Simulation summary

1. ordered Sn0.125Ge0.125Si0.75 in Cm, Cm chemical order, 67% hetero-pairs: PBE energy relative to the P-42m order -5.028 meV/atom